Calculated properties

Within optB88-vdW, the (100) surface of Sr2TiSnO6 [P4/mbm] (5.7 Å film) (remark: doubtful: it includes the strain energy of another functional's geometry) is found to have a surface formation energy of 1.24 J/m^2.

Within PET-MAD-S 1.6 (machine-learned potential), the (100) surface of Ag2PdSn [Pmmn] (4.6 Å film) is found to have a surface formation energy of 0.82 J/m^2.

a Li<sub>4</sub>SrN<sub>2</sub>(110) slab [I4<sub>1</sub>/amd] (6.7-Å-thick slab) was studied in MACE-MPA-0 (machine-learned potential), where its surface formation energy equals 1.37 J/m^2.

The (11-20) surface of GaAlN2 [P3m1] (7.9 Å film) was studied in DFT-PBE, where its surface formation energy equals 1.90 J/m^2.

Within AM05, a Ca<sub>2</sub>CuO<sub>2</sub>Cl<sub>2</sub>(100) slab [I4/mmm] (3.8-Å-thick slab) (remark: doubtful: it includes the strain energy of another functional's geometry) is found to have a surface formation energy of 0.59 J/m^2.

Within DFT (LDA), a beta-InGaO<sub>3</sub>(100) slab (12.7-Å-thick slab) (remark: doubtful: it includes the strain energy of another functional's geometry) is found to have a surface formation energy of 0.72 J/m^2.

a Si<sub>2</sub>CGe(11-20) slab [P3m1] (6.9-Å-thick slab) was studied in DFT-r2SCAN (remark: doubtful: it includes the strain energy of another functional's geometry), where its surface formation energy equals 0.49 J/m^2.

Within DFT-r2SCAN, an Al<sub>2</sub>CO(11-20) slab [P-6m2] (5.2-Å-thick slab) (remark: doubtful: it includes the strain energy of another functional's geometry) is found to have a surface formation energy of 1.48 J/m^2.

Within DFT (LDA), a CoNi<sub>2</sub>Al<sub>3</sub>(10-10) slab [P-3m1] (14.0-Å-thick slab) (remark: doubtful: it includes the strain energy of another functional's geometry) is found to have a surface formation energy of 2.38 J/m^2.

an AuCoAs<sub>2</sub>(11-20) slab [P-3m1] (3.8-Å-thick slab) was studied in DFT-PBE, where its surface formation energy equals 0.39 J/m^2.

Within DFT-PBE, a CoCu(100) slab [C2/m] (8.2-Å-thick slab) is found to have a surface formation energy of 1.71 J/m^2.

Within DFT-PBEsol, the (100) surface of Pt3Au2Cu [C2/m] (4.2 Å film) is found to have a surface formation energy of 1.96 J/m^2.

Within DFT-PBEsol, a ZrWTe<sub>8</sub>(110) slab [P422] (18.3-Å-thick slab) is found to have a surface formation energy of 0.27 J/m^2.

Within SevenNet-l3i5 (machine-learned potential), the (100) surface of TiCoSi [Pnma] (6.1 Å film) is found to have a surface formation energy of 2.25 J/m^2.

a ZrTaMo(010) slab [Cmmm] (20.8-Å-thick slab) was studied in RPBE (remark: doubtful: it includes the strain energy of another functional's geometry), where its surface formation energy equals 1.68 J/m^2.

Within SevenNet-l3i5 (machine-learned potential), the (001) surface of CaC2 [Cmcm] (7.1 Å film) is found to have a surface formation energy of 0.53 J/m^2.

The (100) surface of Co2HfSi2 [I4/mmm] (5.6 Å film) was studied in PET-MAD-S 1.6 (machine-learned potential), where its surface formation energy equals 2.87 J/m^2.

a CoSi<sub>2</sub>(11-20) slab [P-3m1] (4.2-Å-thick slab) was studied in PET-MAD-S 1.6 (machine-learned potential), where its surface formation energy equals 1.42 J/m^2.

The (0001) surface of InCu3O2 [R-3m] (6.5 Å film) was studied in PBE+U (remark: doubtful: it includes the strain energy of another functional's geometry), where its surface formation energy equals 0.20 J/m^2.

Within PET-OMat-S (machine-learned potential), a GeSnC<sub>2</sub>(11-20) slab [R3m] (6.8-Å-thick slab) is found to have a surface formation energy of 0.72 J/m^2.

The (010) surface of Ni2GeSi [P21/m] (6.7 Å film) was studied in DFT-PBEsol, where its surface formation energy equals 1.89 J/m^2.

Within DFT-PBEsol, the (110) surface of VAu4 [I4/m] (9.0 Å film) is found to have a surface formation energy of 1.41 J/m^2.

The (10-10) facet of sudburyite (PdSb) (14.1-Å-thick slab) was studied in DFT-PBE (remark: doubtful: it includes the strain energy of another functional's geometry), where its surface formation energy equals 0.67 J/m^2.

Within PET-OMat-S (machine-learned potential), an orthorhombic PdSi(001) slab (12.2-Å-thick slab) is found to have a surface formation energy of 1.36 J/m^2.